DFT results

Q: What does r²SCAN give for Ag migration by the vacancy mechanism in RhAl (Pm-3m) (on Rh's site, paired with a vacancy of Rh) (remark: not checked against measurements)?
A: The binding energy of the solute–vacancy pair (positive values mean binding) is 0.16 eV.

Task: estimate the HSE result for interstitial O near the interface of amorphous HfO2 on amorphous In3GaZn2O8 (4.3 Å into the amorphous In3GaZn2O8 from interface 2, bonded to 1 In + 2 O at charge +2, bonded to 3 In + 1 Zn at charge -2) (remark: one site in one model; this method missed its lab check).
Answer: 17O isotropic hyperfine interaction at the main spin-bearing atom, charge state -1 -35.2 MHz

Task: estimate the LC-ωPBE-D3(BJ)/SMD//B3LYP-D4 with no outer waters and a literature proton hydration energy result for the aqueous equilibrium [Cr(C2H6O7P2)(H2O)4]⁺ ⇌ [Cr(C2H5O7P2)(H2O)4] + H⁺ (ligand, in any protonation state: 1-hydroxyethane-1,1-diphosphonate) (remark: the same calculation in ωB97M-V/SMD missed its lab check; the method's mean absolute error on like measurements is 4.1 log units).
Answer: acidity constant pK_a at 25 °C 2.6

Q: What does rev-vdW-DF2 give for SiI₄* dissociation to SiI₃* + I* on the Ti₅Si₃(0001) surface exposing both Si and Ti (remark: not checked against measurements; the program warned about an electronic state)?
A: The energy change of the surface reaction, each species adsorbed on its own is -3.53 eV.

Task: estimate the PBEsol on HSE06 geometries result for the As(Ga)-Te(As) complex in gallium(III) arsenide (GaAs) (charge 0, spin 1/2, about C3v symmetry, nucleus: As with 4 Ga at 2.44 to 2.45 Å, 5.53 Å from the atom with the most spin, mean of 3 alike).
Answer: arsenic-75 quadrupolar coupling constant CQ -10.4 MHz and site spin magnetisation (Voronoi-cell integration) 0.013 electrons

Q: What does r2SCAN ΔSCF on r2SCAN+rVV10 geometries give for a surface Hf atom (bonded to 6 O, and to F of the adsorbate; 1.8 Å below the adsorbate-free surface's top heavy atom) beside intact adsorbed SF4 on surface-hydroxylated m-HfO₂(-111) (2.3 OH_t and 2.3 OH_br per nm²) (θ = 0.76 nm⁻²) (remark: its lab check passed, but had no case like this; partly dissociated, with a bond stretched by over 18%; at best metastable, as a reacted form is lower; less sure for a transition metal in a compound)?
A: The Hf 4f7/2 binding energy shift relative to the substrate peak is 0.18 eV, the Hf 4f7/2 initial-state shift vs. the substrate line is 0.06 eV and the Hf 4f7/2 final-state shift vs. the substrate line is 0.12 eV.

Task: estimate the PBEsol on HSE06 geometries result for an O vacancy with added NH (charge +6; 1.6 Å into the amorphous InGaZn4O7 from the interface; nearest its centre are O at 1.7 Å, O at 1.8 Å and H at 1.9 Å) in a stack of amorphous HfO2 on amorphous InGaZn4O7 (remark: atoms' shifts narrowly missed their lab check; one small model of the interface; includes a wider rearrangement of the stack; an unsure alignment; atoms move off their sites; the passivant doesn't stay bonded at the defect).
Answer: defect-induced initial-state In 3d core-level shift for one atom 4.2 Å from the defect center 0.32 eV, defect-induced initial-state O 1s core-level shift for one atom 4.2 Å from the defect center 0.56 eV, defect-induced O 1s core-level binding energy shift (initial-state approximation, single atom at 4.6 Å from the defect centre, lower-valued of 2 groups there) -0.12 eV and change in O 1s binding energy on introducing the defect (initial-state model, single atom, higher in value of 2 kinds of site 4.6 Å from the defect centre) 0.20 eV

Q: What does LAK ΔSCF on r2SCAN geometries give for a Ga atom (neighbours O at 1.80, 1.80, 1.84 and 1.88 Å; nearest metal Ga at 2.92 Å; 2.58 Å from the defect) at interstitial H (charge +1; as a hydroxyl; nearest metals In at 2.5 Å, Ga at 2.6 Å, Zn at 2.6 Å, In at 2.6 Å and In at 2.7 Å) in non-crystalline In–Ga–Zn oxide with [In]:[Ga]:[Zn] = 3:1:1 (remark: not checked against measurements; a learned potential made the glass; without the cell's charged background, about 0.2 eV higher per unit of positive charge)?
A: The Ga 2p chemical shift in binding energy, referenced to the average of all Ga sites in the defect-free film is 0.02 eV.

Q: What does HSE give for P on Si's site next to Ti on Si's site in beta-Si3N4 (P63/m) (charge -2, spin 1/2, about C1 symmetry, nucleus: Si with 4 N at 1.68 to 1.75 Å, 3.1 Å from the atom with the most spin, the higher in isotropic coupling's size of 2 such) (remark: the isotropic part lacks core polarization)?
A: The ²⁹Si isotropic hyperfine coupling constant is -26.8 MHz and the ²⁹Si dipolar hyperfine coupling T (A∥ = a_iso + 2T) is -1.46 MHz.

Task: estimate the r²SCAN result for the C(O)-Ga(Zr) complex in monoclinic zirconium oxide (P2₁/c, no. 14) (charge +3, at a 3-fold site of O, C1 symmetry, atom: the defect's C, with 2 O and 1 Ga as neighbours).
Answer: on-site force constant along the stiffest axis (all other atoms fixed) 64.6 eV/Å², middle eigenvalue of the on-site force-constant matrix with all other atoms held fixed 60.7 eV/Å² and lowest eigenvalue of the single-atom Hessian (all other atoms frozen) 10.2 eV/Å²

Task: estimate the r2SCAN+rVV10 result for a short-circuited RuAl(110)/ZrO₂(001)/RuAl(110) capacitor with a ferroelectric Pca2_1 film (8 cation planes thick, CsCl-type RuAl strained to fit the film, abrupt single-domain model, polarization counted from cubic fluorite, polarized from bottom to top, with one O moved from the film's outermost layer into the electrode at the top interface, one per 80 Å², neutral cell, planes counted from the interface that the polarization points away from) (remark: not checked against measurements).
Answer: shift of the local bands in cation layer 7 caused by the defect, measured from the Fermi energy -0.27 eV and shift of the local bands in cation layer 8 caused by the defect, measured from the Fermi energy -0.20 eV

Task: estimate the r2SCAN+rVV10 result for the etch step *Al + *NH2 + HCl(g) + H2O(g) → *Al-Cl + H2O(g) + NH3(g) (HCl turning NH2 into NH3, with H2O as the proton's relay) on AlN(10-10), with one NH2 on each top Al and one H on each top N (0.93 nm² cell).
Answer: Δμ per cell along the outward normal (final minus initial surface, any gaseous product removed) -0.26 e Å

Task: estimate the HISS result for H interstitial near the Ge(001) interface with Al₂O₃ (6.8 Å into the Ge from interface 2 (lower Ge(001) face against Al₂O₃), q=+1 bonding 2 Ge, q=-1 bonding 1 Ge) (remark: one site in one model; not converged with the cell's size; the same calculation in HSE06 missed its lab check).
Answer: defect effective U parameter centered on charge state 0 -0.08 eV

Q: What does r2SCAN on r2SCAN+rVV10 geometries give for intact adsorbed CF2 on MgO with a hydroxylated (111) face carrying bridging OH at an areal density of 13.1 nm⁻² (θ = 1.09 nm⁻²) (remark: at best metastable, as a reacted form is lower)?
A: The ΔVL on adsorption with respect to the adsorbate-free substrate is 1.99 eV.

Q: What does PBEsol on r2SCAN geometries give for silver in place of an ruthenium atom in amorphous Ru₅₀Ti₅₀ (site-averaged) (remark: the same calculation in r2SCAN missed its lab check; a learned potential made the glass; only 2 sites gave a value; sites were chosen for an easy hop of the host's atom)?
A: The vacancy-mechanism activation energy referenced to Ru self-diffusion, ΔEm − Eb with Eb positive for attraction is -0.45 eV.

Q: What does r2SCAN+rVV10 give for the reaction CoCp(CO)2 → Co(C5H5)(CO)* + CO* (dissociative adsorption) on bare Cu(111) (0.88 nm² cell) (remark: a structure isn't fully relaxed)?
A: The Bader charge of reacting Cu (TS) is 0.15 e, the Bader charge of reacting Co (TS) is 0.56 e and the Bader charge of reacting C (TS) is 0.78 e.

When Ni (Fm-3m) is measured, the work function is 5.15 eV (clean metal electrode).
Q: What does LDA on rescaled PBEsol geometries give for the (223) surface of Ni (Fm-3m) (unreconstructed, vicinal to (111)) (remark: not checked against measurements)?
A: The electron work function is 5.30 eV.

Q: What does ωB97M-V/SMD//B3LYP-D4 give for the second intermediate in the aqueous cleavage of the Ga-As bond of Ga(OH)2(H2O)-AsH2 (a cluster model of GaAs) by H3PO4 (3 further explicit waters, etchant at 1 mol/L, a path on which the metal first binds the new group; at this point: with the bond whole and a new group other than water on the metal)?
A: The Ga-As WBO (bond to leaving group) is 0.48 and the charge of the departing As atom in the intrinsic atomic orbital basis is 0.32 e.

Task: estimate the ωB97X-D3(BJ) result for the transition state of the gas-phase protolysis GeH4 + CH3CH(CH3)OH → GeH3OCH(CH3)2 + H2 (singlet path).
Answer: magnitude of the imaginary wavenumber 1357 cm-1, bond length d_Ge–H of the additional bond between the two reacting species 2.05 Å, Mayer bond order of the extra germanium–hydrogen bond connecting the two reactant fragments 0.13 and Hirshfeld charge of the first reactant fragment -0.06 e

Task: estimate the HSE result for near-interface Ga vacancy in a pseudomorphic Al₀.₅Ga₀.₅N/GaN(0001) heterostructure (1.6 Å into the GaN from interface 2 (N-face (000-1) GaN against Al₀.₅Ga₀.₅N), site bonded to 4 N) (remark: one site in one model).
Answer: net spin moment, q = -2 1 μ_B, shortest N-N distance across the vacancy in charge state -2 3.51 Å and largest Hirshfeld atomic magnetic moment, on N, in charge state -2 0.75 μ_B

Q: What does transition-state theory with Eckart tunneling on r2SCAN-D4//ωB97X-D3(BJ) give for the gas-phase abstraction Ru(cymene)(chd) + CH3 → Ru(cyclo[CH2CHCHCHCHCH])(cymene) + CH4 (chd: 1,3-cyclohexadiene, cymene: p-cymene) (remark: not checked against measurements)?
A: The base-10 logarithm of the limiting high-pressure rate constant k∞ in cm³ molecule⁻¹ s⁻¹ at 100 °C is -15.7, the base-10 logarithm of the limiting high-pressure rate constant k∞ in cm³ molecule⁻¹ s⁻¹ at 200 °C is -15.3, the base-10 logarithm of the limiting high-pressure rate constant k∞ in cm³ molecule⁻¹ s⁻¹ at 300 °C is -15.0 and the base-10 logarithm of the limiting high-pressure rate constant k∞ in cm³ molecule⁻¹ s⁻¹ at 400 °C is -14.7.

Task: estimate the r²SCAN result for a near-interface V_In in a pseudomorphic In₀.₅Ga₀.₅As/InP(001) heterostructure (distance from interface 1 into InP = 6.7 Å, 4 bonds to P) (remark: one site in one model; one charge is only metastable; the defect moves or rebonds away from this site; the same calculation in HSE06 missed its lab check).
Answer: Et − Ev (+3/+1), In₀.₅Ga₀.₅As -0.38 eV, Et − Ev (+1/0), In₀.₅Ga₀.₅As 0.57 eV and Et − Ev (+1/-3), In₀.₅Ga₀.₅As 0.36 eV

Q: What does ωB97M-V/SMD//B3LYP-D4 give for Ge-H bond oxidation by H₂O₂ with NH₃ in aqueous solution, GeH₂(SiH₃)-H cluster model of SiGe (3 extra explicit H2O, preassociated etchant at 1 mol/L, concerted oxidation) (remark: this method missed its lab check; B3LYP-D4 and ωB97M-V disagree, so the saddle may be misplaced; probably too high, as this functional overestimates saddles with a long O-O bond; ωB97M-V's barriers for Ge and SiGe are far above those from measured etch rates)?
A: The Gibbs free energy barrier at 25 °C (largest rise from the reactants or any preceding minimum) is 159.9 kJ mol⁻¹ and the base-10 logarithm of the per-bond Eyring rate in s⁻¹ at 25 °C and a pre-associated etchant concentration of 1 mol L⁻¹ is -15.2.

Task: estimate the harmonic transition-state theory on rev-vdW-DF2 result for SiI₃OH* → SiI₃* + OH* on the Si-terminated (10-11) surface of hexagonal MoSi₂ (remark: this method missed its lab check on barriers; the surface itself rearranges; an adsorbate has partly split).
Answer: lg(k_rev/s⁻¹) at 300 °C, site-normalised, unit coverages -4.3

Q: What does HSE give for Co migration by the interstitial mechanism in alpha-quartz GeO2 (P3121) (path: the lowest for long-range travel along one line, charge +2) (remark: a rival form or path lies close; not checked against measurements)?
A: The migration volume (positive if pressure raises the barrier) is -2.8 Å^3.

Q: What does GGA-PBEsol give for Si diffusion along the Σ5 (001) twist grain boundary in fcc Al (remark: the same calculation in r2SCAN missed its lab check)?
A: The Em(Si_Al–V_Al) along [310] is 0.38 eV, the Em(Si_Al–V_Al) along [-130] is 0.26 eV, the migration energy of the Si interstitial or interstitialcy along [310] is 0.46 eV and the migration energy of the Si interstitial or interstitialcy along [-130] is 0.47 eV.

Q: What does r2SCAN+rVV10 give for the reaction HF(g) → HF(surface, split or whole) on GaN(10-10), with one NH2 on each top Ga and one H on each top N, after adsorbing 4.1 HF per nm² (0.99 nm² cell) (remark: not checked against measurements)?
A: The mean energy of reaction for building up this coverage from zero is -1.42 eV and the incremental reaction energy, averaged from 2.0 per nm² up to this coverage is -1.37 eV.

Q: What does BEEF-vdW on rescaled rev-vdW-DF2 geometries give for near-surface B out-diffusion in Nb(110) (1.6 B atoms/nm², from the most stable subsurface site within 2.15 Å of the surface to the most stable surface site) (remark: not checked against measurements)?
A: The overall energy barrier without zero-point correction is 0.96 eV.

Task: estimate the r2SCAN with HSE06 band edges + a hydrogenic model with r2SCAN's band mass result for Si(Al) in Al₃InP₄ (P-43m, no. 215) (chemically ordered alloy) (remark: the host's gap may be too narrow; this method missed its lab check).
Answer: (+/0) donor level above the valence band 2.32 eV and (+/0) donor level below the conduction band 0.08 eV

Q: What does LAK on r2SCAN geometries give for an O atom (bonded to 1 Ga and 2 Zn; 2.51 Å from the defect) at an O vacancy holding two H (charge 0; as two H on metals; the missing O was bonded to 2 Ga and 1 Zn; nearest metals Ga at 1.7 Å, Ga at 2.0 Å, Zn at 2.4 Å, Zn at 3.0 Å and Zn at 3.3 Å) in amorphous Ga-Zn oxide (Ga:Zn = 1:1) (remark: such values missed their lab check; a learned potential made the glass)?
A: The ¹⁷O C_Q is 4.65 MHz.

Task: estimate the harmonic transition-state theory on rev-vdW-DF2 result for H₂(ads) → 2 H(ads) on Ru(0001) covered with 3.9 C₂H₅ nm⁻² (1.02 nm² surface supercell) (remark: this method missed its lab check on clean surfaces' barriers; any barrier to entering the layer is left out).
Answer: log₁₀ of the reaction probability per gas-surface collision at 300 °C, without blocking by the layer 0.0

Task: estimate the rev-vdW-DF2 result for atomic N adsorbed on Mo(110) precovered with 1.1 PhMe per nm² (1.75 nm² surface supercell).
Answer: net Bader charge of the adsorbate -1.23 e, work function change upon adsorption, ΔΦ 0.04 eV and highest unscaled harmonic adsorbate frequency ω_max 551 cm-1